Simulation summary

reaction Al(CH3CH(CH2)CH3)Cl2* → Al(CH3CH(CH2)CH3)Cl* + Cl* on Al-terminated D023-ZrAl3(110) by optB88-vdW//rev-vdW-DF2 (remark: this method puts whole depositions too far uphill) => reaction energy (each species adsorbed separately) 0.03 eV
RhAl in Pm-3m, Si migration by the vacancy mechanism, on Al's site, paired with a vacancy of Al by PBEsol on r²SCAN geometries (remark: not checked against measurements) => solute-vacancy binding energy (positive if they attract) 0.30 eV
reaction Ru(dmbd)(CO)3* → Ru(CH3C(CH)C(CH2)CH3)(CO)3* + H* on Ru(10-15) precovered with 1.2 dmbd per nm², 1.69 nm² cell, dmbd: 2,3-dimethylbutadiene by harmonic transition-state theory on rev-vdW-DF2 (remark: this method missed its lab check on clean surfaces' barriers; may be too fast, as any rise to the separated fragments isn't counted) => log10 of the reaction probability per collision from the gas (300 °C, if the layer doesn't block it) 0.0
LiNbO3-type lithium tantalate, Al incorporated on the Li sublattice by DD-RSH-CAM => transition level below conduction band (+2/+1) 0.63 eV